Computed values

Compound	Space group	System	Functional	Result
Al2InScN4	P-4m2, tetragonal	+2.4% biaxial strain in the (100) plane	PET-MAD-S 1.6 (machine-learned potential)	energy relative to the unstrained cell 15.80 meV/atom; mean in-plane stress, positive in tension 8.197 GPa
Pb4GeCSn2	R3m, rhombohedral	-	BEEF-vdW	calculated band gap 0.0 eV